Simulation summary

compound & space group & theory & calculated electronic band gap [eV] \\
\hline
Ca5(PO4)3F & P63/m & HSEsol & 7.5 \\